Calculated properties

compound	space group	system	method	remark	result	measured
YSbSe	I4/mmm	-	r²SCAN-L	-	atomic volume 25.4 Å3/atom	-
BSe	P63mc	-	RPA@r²SCAN	-	heat of formation 0.68 eV per atom	-
WCu	P4/mmm	-	DFT-HSE06	doubtful: it includes the strain energy of another functional's geometry	heat of formation 0.50 eV per atom	-
lanthanum pyrosilicate	C2/m	constrained to the La2Ti2O7 lattice	DFT-HSE06	-	computed minimum direct band gap 6.035 eV	-
Sr2PtZn	R3m	-	MS1	-	electronic DOS in a window of about ±0.2 eV centered on the Fermi energy 0.573 states/eV per atom; Fermi-surface average of vF 5.192 10⁵ m/s	-
InSbSe3	Cmc21	-	rVV10	-	heat of formation -0.35 eV per atom	-
Cs2K2Mg4SbAs3	I4mm	+1.5% (001) biaxial strain, out-of-plane dimension fixed	DFT-HSE06	without LO-TO splitting	highest optical phonon frequency at Γ 302 cm⁻¹	-
RbKAlF5	Pmmm	-	r²SCAN+D3(BJ)	doubtful	hole effective mass (harmonic mean over directions) 4.566 m₀	-
MgBeZnSe3	P3m1	-	DFT-r2SCAN	-	static dielectric constant 8.3	-
TiMo	Cmm2	-	DFT-r2SCAN	-	atomic volume 16.1 Å3/atom	-
CuAgBr2Cl2	C2	-	HSE06+D3(BJ)	not the ground state; doubtful: the cell isn't fully relaxed	atomic volume 24.4 Å3/atom	-
NbWTi2C4	R3m	-	AM05	-	computed VBM–CBM gap 0.00 eV	-
Sc2FeCuCo4C2	I4/mmm	pressure: 2 GPa	DFT-HSE06	-	lowest ω_opt(Γ) (< 0 if imaginary) 85.22 cm⁻¹	-
Nb3Bi	Pm-3n	-	DFT-PBEsol	-	electronic DOS in a window of about ±0.4 eV centered on the Fermi energy 0.682 states/eV per atom; highest Γ-point phonon frequency of the simulation cell 220.8 cm⁻¹	-
potassium aurate(III)	Cmcm	biaxial ε∥ = +0.75%, (001) plane	DFT-PBEsol	-	lowest ω_opt(Γ) (< 0 if imaginary) 84.39 cm⁻¹; average ε∞ 3.531; isotropically averaged refractive index n(λ → ∞) 1.879	-
B2BrI5	Pm	at 2 GPa	HSE06+D3	-	distance from bromine to the furthest atom in its first coordination sphere 1.891 Å; dilatation ΔV/V -22.72 %	-
ZrTi2O	Cmmm	-	PBEsol+DMFT	-	long-time d-shell moment in the paramagnet (maximum over sites) 0.089 Bohr magnetons; largest instantaneous d-shell magnetic moment 1.595 Bohr magnetons; m*/m_band 1.143	-
Ru4PtAl5	P4/mmm	-	DFT-HSE06	-	electronic DOS in a window of about ±0.2 eV centered on the Fermi energy 0.427 states/eV per atom	-
PdSi2	Fm-3m	-	DFT-HSE06	-	electronic DOS in a window of about ±0.2 eV centered on the Fermi energy 0.237 states/eV per atom; Fermi-surface average of vF 9.759 10⁵ m/s	-
MoTi4C5	I4/m	-	DFT-r2SCAN	-	ρ_calc 5.708 g/cm³; mean nearest-neighbor separation 2.142 Å; lattice constant a 6.843 Å; lattice constant c 4.317 Å; mean Mo-site bond distance (CN = 6) 2.170 Å	-
GaClBrI	P2_1/m	-	r²SCAN+D3(BJ)	-	computed VBM–CBM gap 3.35 eV	-
Mg2ZnCdTi2O8	Imm2	-	DFT-PBEsol	-	lowest ω_opt(Γ) (< 0 if imaginary) 26.93 cm⁻¹; average ε∞ 4.951; isotropically averaged refractive index n(λ → ∞) 2.225	-
Ag2SbS3	Imm2	-	optB88-vdW	-	electronic DOS in a window of about ±0.2 eV centered on the Fermi energy 0.344 states/eV per atom	-
Li2InAlSeS3	P1	biaxial ε∥ = -0.8%, (001) plane	PET-MAD-S 1.6 (machine-learned potential)	without LO-TO splitting	highest optical phonon frequency at Γ 428 cm⁻¹	-
SrPbCl4	P4/mmm	constrained to the BaPbCl4 lattice	HSE06+BSE	-	refractive index at λ = 589 nm from the Bethe–Salpeter equation 2.140	-
Rb2ZnGeTe4	I-42m	-	DFT (LDA)	doubtful: it includes the strain energy of another functional's geometry	heat of formation -0.54 eV per atom	-
Na2YBiO4	P2/m	-	rev-vdW-DF2	-	computed minimum direct band gap 2.416 eV	-
CSi4	R-3m	-	DFT-HSE06	-	computed VBM–CBM gap 0.00 eV	Si0.8C0.2 (alloy, amorphous): band gap = 2.0 eV (film, plasma-deposited from SiH4 and C2H4)
ZrTiSi	I4/mmm	-	MACE-MPA-0 (machine-learned potential)	-	lowest ω_opt(Γ) (< 0 if imaginary) 121.7 cm⁻¹	-
RuCd2	P4/mmm	-	DFT-r2SCAN	-	ρ0 × λ (∥ c) 12.72 10⁻¹⁶ Ω m²	-
Ge2TiF8	C2/m	-	vdW-DF-cx	-	computed minimum direct band gap 2.501 eV	-
Ruddlesden-Popper K3Zn2F7	-	biaxial ε∥ = +2.4%, (100) plane	DFT-r2SCAN	-	lattice constant c 21.59 Å; ρ_calc 3.542 g/cm³; mean nearest-neighbor separation 2.214 Å; distance from zinc to the closest atom in its first coordination shell 1.995 Å; distance from zinc to the furthest atom in its first coordination sphere 2.074 Å; (100) out-of-plane strain -1.473 %	unstrained K3Zn2F7 (Sr3Ti2O7 type, I4/mmm): a = 4.063, c = 21.22 Å